With SOGGA, we obtain for Mg substituting for Ga (site 1 of 2) in In2Ga3AlAs6 in P2 (1 in 6) a substitutional energy of 0.4 eV.